First-principles data

Crystal & Space group & Theory & Result \\
\hline
La2Rh3AgGe4 & P-4m2 & r2SCAN & worst-axis ρ_0λ 29.6 ×10⁻¹⁶ Ω m² \\
SrCuZnGa2 & I-4m2 & r2SCAN & avg. Bader charge (Sr) 1.37 e; avg. Bader charge (Cu) -0.38 e; avg. Bader charge (Zn) -0.17 e; avg. Bader charge (Ga) -0.41 e \\